Simulation summary

1. Nb2SC (010) surface (No. 44), 6.4 Å thick layer: BLYP (remark: doubtful: it includes the strain energy of another functional's geometry) surface energy 1.2 J/m^2
2. MgSc2Ga2 (No. 127): DFT-LDA density of states within about 0.4 eV of the Fermi energy 0.703 states/eV per atom